First-principles data

compound & system & method & result \\
\hline
[TaOF$_{3}$(OH)$_{2}$]²⁻(aq) & singlet with an octahedral ligand arrangement & B3LYP-D4/C-PCM with no outer waters & length of the O–H bond to the most positive H atom 0.968 Å; ZPE 87.7 kJ mol⁻¹; coordination number of Ta 6 \\
aqueous [Fe(C6H5N3)(OH)(H2O)4]²⁺ & octahedral, sextet, ligand bound by 1 ring N, protonated at ring N; ligand, in any protonation state: benzotriazole & B3LYP-D4/C-PCM with no outer waters & length of the O–H bond to the most positive H atom 0.972 Å; ZPE 577.1 kJ mol⁻¹; coordination number of Fe 6 \\
[As(OH)$_{3}$] dissolved in water & trigonal pyramid, spin singlet & B3LYP-D4/C-PCM with no outer waters & length of the O–H bond to the most positive H atom 0.972 Å; ZPE 103.4 kJ mol⁻¹; harmonic frequency of the symmetric arsenic–ligand stretching mode 636 cm⁻¹; coordination number of As 3 \\
aqueous [Cu(C3H6NO2)(H2O)] & T-shaped, singlet, ligand bound by 1 amine N and 1 carboxyl O; ligand, in any protonation state: β-alaninate & B3LYP-D4/C-PCM with no outer waters & length of the O–H bond to the most positive H atom 0.971 Å; ZPE 322.5 kJ mol⁻¹; coordination number of Cu 3 \\
aqueous [MoO2(HPO4)(OH)(H2O)2]⁻ & distorted octahedral, singlet, ligand bound by 1 phosphoryl O, protonated at phosphoryl O; ligand, in any protonation state: phosphate & B3LYP-D4/C-PCM with no outer waters & length of the O–H bond to the most positive H atom 0.972 Å; ZPE 256.9 kJ mol⁻¹; coordination number of Mo 6 \\
[Pd(NH$_{3}$)$_{3}$(OH)]⁺ dissolved in water & singlet, square-planar structure & B3LYP-D4/C-PCM with no outer waters & length of the O–H bond to the most positive H atom 0.968 Å; ZPE 341.7 kJ mol⁻¹; coordination number of Pd 4 \\
[Ru(C$_{4}$H$_{4}$NO$_{2}$)(H$_{2}$O)$_{5}$]²⁺ dissolved in water & octahedral, doublet, ligand bound by 1 amide N; ligand, in any protonation state: succinimidate & B3LYP-D4/C-PCM with no outer waters & length of the O–H bond to the most positive H atom 0.974 Å; ZPE 550.4 kJ mol⁻¹; coordination number of Ru 6 \\
[As(OH)$_{2}$(H$_{2}$O)]⁺ dissolved in water & trigonal pyramid, spin singlet & B3LYP-D4/C-PCM with no outer waters & length of the O–H bond to the most positive H atom 0.977 Å; ZPE 137.6 kJ mol⁻¹; coordination number of As 3 \\